Computed values

r2SCAN+rVV10 run on triclinic Na₆ZnZr₃Si₂O₈(PO₄)₄ [P1], (10-1)-oriented surface (remark: may be polar) finished: specific surface energy = 1.1 J/m2
r2SCAN+rVV10 run on LiUO2(BO3) [P21/c] finished: crystallographic density Dx = 5.61 g cm⁻³, energy relative to the most stable decomposition products = -12 meV atom⁻¹, E_coh = 6.46 eV per atom
PBEsol, at 300 K with vibrations run on hexagonal Ti₃V₂Si₃ [P6₃/mcm] finished: V(300 K) from PBEsol including phonons = 14.11 A^3/atom
r2SCAN meta-GGA run on monoclinic Lu₂Co₂P₂N [C2/m], (111)-oriented surface finished: specific surface energy = 1.1 J/m2
the study of doping limits (r2SCAN, against HSE06's band edges) run on BaCu2Se2 [Pnma] finished: n-type doping limit below the conduction band minimum = 1.279 eV, EF − EV at the p-type doping limit = -0.60 eV
r2SCAN meta-GGA run on orthorhombic Y₂Ir₂Cu [Immm] finished: formation energy per atom = -0.7 eV per atom
r2SCAN meta-GGA run on cubic Mn₃GaC [Pm-3m] finished: maximum magnetic moment on an individual atom = 3.07 Bohr magnetons, spontaneous magnetization = 0.00 T, modulus of the electron spin polarization P(EF) = 0.00 %, magnetic energy difference ΔE = E_other − EFM (lowest-energy other order) = -16 meV per magnetic atom; vs experiment: ordered moment 1.8 μB (cubic perovskite type, for Mn, 4.2 K, antiferromagnetic state, neutron diffraction), saturation moment per atom 0.852 μB (cubic perovskite, ferromagnetic cubic phase)
r2SCAN+rVV10 run on La2Co [C2/m] finished: crystallographic density Dx = 6.72 g cm⁻³, energy relative to the most stable decomposition products = 60 meV atom⁻¹, E_coh = 4.47 eV per atom, Fermi-level density of states = 0.62 per eV per atom
r2SCAN+rVV10 run on CeTe [Fm-3m] finished: maximum magnetic moment on an individual atom = 1.16 Bohr magnetons, spontaneous magnetization = 0.23 T, modulus of the electron spin polarization P(EF) = 48 %, magnetic energy difference ΔE = E_other − EFM (lowest-energy other order) = 7 meV per magnetic atom; vs experiment: ordered moment 0.2 μB (NaCl structure, for Ce)
r2SCANh run on Mg5SeS4 [I4/mmm] finished: cell volume per atom = 18 A^3/atom
r2SCAN meta-GGA run on orthorhombic Nb₅Ru [Cmmm], (010)-oriented surface finished: specific surface energy = 2.4 J/m2
r2SCAN+rVV10 run on rhombohedral Li₄Hf₃S₈ [R-3m], (11-20)-oriented surface, atoms: as cut finished: ionization energy (IE) calculated with a semilocal XC functional = 5.35 eV, CBM depth below vacuum (semi-local functional) = 3.77 eV
r2SCAN meta-GGA run on Y7BeIn8Te16 [C2] finished: cell volume per atom = 33 A^3/atom
the study of adsorption in HSE06+D4 (starting from r2SCAN's structures) run on tetragonal RbZn₄As₃ [P4/mmm], (001)-oriented surface (remark: at this coverage) finished: H* adsorption energy ΔE_ads (hybrid DFT, HSE06+D4) = 1.57 eV, E_ads(H) − E_ads(CO) (HSE06+D4) = 1.86 eV
HSE06 hybrid DFT run on triclinic Sc₇W₁₂MoO₄₈ [P1] finished: theoretical minimum vertical gap between the valence and conduction bands = 2.94 eV
r2SCAN meta-GGA run on monoclinic Y₂NiRuO₆ [P2₁/c], neutral vacancy on the O sublattice (V_O), oxygen chemical potential at its upper limit finished: energy of formation = 4.5 eV
r2SCAN+rVV10 run on tetragonal Rb₂UO₄ [I4/mmm] finished: cell volume per atom = 19 A^3/atom
r2SCAN+rVV10 run on cubic Y₃ScO₆ [Ia-3] finished: B0 = 157 GPa
r2SCAN meta-GGA run on hexagonal SrLaNi₈B₂ [P6/mmm], Cl at an interstitial site (Clᵢ) finished: Cl binding energy (one added atom) = -1.23 eV, ΔV_rel(Cl_i) = 22.7 Å³, change in total magnetic moment of the cell on adding one Cl atom = 0.00 Bohr magnetons
r2SCAN meta-GGA run on monoclinic Ti₆CN₅ [C2/m] finished: fluorine adsorption energy calculated with the r²SCAN functional = -1.708 eV
G0W0@r2SCAN run on tetragonal Li₂CaSiO₄ [I-42m], gap: G0W0 finished: theoretical G0W0 direct quasiparticle gap = 9.10 eV
r2SCAN meta-GGA run on monoclinic Dy₂Tm₃S₆ [C2/m] finished: cell volume per atom = 22 A^3/atom
HSE06 hybrid DFT run on cubic Ho₂MgTe₄ [Fd-3m] (remark: 4f levels left out) finished: theoretical VBM–CBM gap = 1.3 eV
G0W0@r2SCAN (with r2SCAN's spin-orbit coupling added) run on pyrochlore Y2Ti2O7 [Fd-3m] finished: theoretical direct QP gap (G₀W₀+SOC) = 4.83 eV, theoretical direct QP gap minus fundamental QP gap (G_0W_0, SOC included) = 0.02 eV
r2SCAN meta-GGA run on tetragonal V₅SiC₂ [I4/mcm], dilute Ag solute finished: solution energy of Ag relative to its pure element = 2.61 eV, solution enthalpy ΔH_sol of Ag at the solid solubility limit = 2.61 eV, V(cell with one Ag solute) − V(pristine cell) = 6.5 Å³
r2SCANh run on triclinic Bi₈BeIr₇O₃₂ [P1] finished: cell volume per atom = 13 A^3/atom
r2SCAN meta-GGA run on triclinic SrCa₇Zn₂₄O₃₂ [P1], (001)-oriented surface finished: specific surface energy = 0.8 J/m2
r2SCAN meta-GGA run on Nb6Zn7 [R-3m] finished: formation energy per atom = -0.2 eV per atom
r2SCAN+rVV10 run on rhombohedral Pb₄GeTeS₄ [R3m] finished: magnetic moment per atom = 0.0 μB/atom
r2SCAN meta-GGA run on Sc6NpO12 [R-3] finished: crystallographic density Dx = 5.17 g cm⁻³, energy relative to the most stable decomposition products = -1 meV atom⁻¹, E_coh = 6.99 eV per atom
r2SCAN+rVV10 run on orthorhombic MgInBr₃ [Pnma], (001)-oriented surface finished: E_vac − E_VBM = 5.8 eV
r2SCAN meta-GGA run on Ca2Ir3O8 [C2/m] finished: formation energy per atom = -1.6 eV per atom